[r2SCAN] Al7GaLa7O24Pb in P1, (101) face: γ_surf = 1.45 J/m^2
[r²SCAN+rVV10] AgCaPd6 in P4/mmm, (201) face: γ_surf = 1.45 J/m^2
[r2SCAN] CN4Zr5 in R-3m, (01-18) face: γ_surf = 1.94 J/m^2
[r2SCAN] CaO4Ta2 in Pmm2, (010) face (remark: may be polar): γ_surf = 1.86 J/m^2